First-principles data

r2SCAN+rVV10 predicts that orthorhombic Ba2ZnSe3 in Pnma (temperature: 300 K) has a median heat-carrier MFP of 22 nm, a median v_g (heat carriers) of 1.7 km/s and a median lifetime of heat-carrying phonons of 12 ps.
r2SCAN+rVV10 predicts that tetragonal RbInS2 in I4/mcm (temperature: 300 K) has a median heat-carrier MFP of 23 nm, a median v_g (heat carriers) of 2.1 km/s and a median lifetime of heat-carrying phonons of 12 ps.